DFT results

## CsNiBr3 in P63/mmc, at 300 K
r²SCAN+U+rVV10 results
frequency at 50% cumulative lattice thermal conductivity for 100 nm grains: 52 1/cm
frequency at 90% cumulative lattice thermal conductivity for 100 nm grains: 156 1/cm